First-principles data

CaCuIn<sub>5</sub> [#123] by r²SCAN, with independent particles → film k at 365 nm 3.18, film refractive index at 365 nm 1.04
Th<sub>3</sub>Ni<sub>3</sub>Sn<sub>4</sub> [#220] by r²SCAN, with independent particles → film k at 365 nm 2.54, film refractive index at 365 nm 2.75
Fe<sub>3</sub>Ir<sub>8</sub> [#12] by r²SCAN, with independent particles → film k at 365 nm 4.06, film refractive index at 365 nm 2.17
BaGaBi<sub>2</sub> [#139] by r²SCAN, with independent particles → film k at 365 nm 2.52, film refractive index at 365 nm 2.35
Gd<sub>3</sub>ONSe<sub>2</sub> [#12] by r²SCAN with the gap of HSE06, with independent particles → film k at 365 nm 0.21, film refractive index at 365 nm 3.08
divanadium trioxide (V<sub>2</sub>O<sub>3</sub>) [#73] by r²SCAN+U with the gap of HSE06, with independent particles → film k at 365 nm 0.33, film refractive index at 365 nm 2.31
hafnium tin carbide MAX phase by r²SCAN, with independent particles → film k at 365 nm 2.51, film refractive index at 365 nm 2.51
La<sub>5</sub>CS<sub>4</sub> [#12] by r²SCAN, with independent particles → film k at 365 nm 0.73, film refractive index at 365 nm 2.25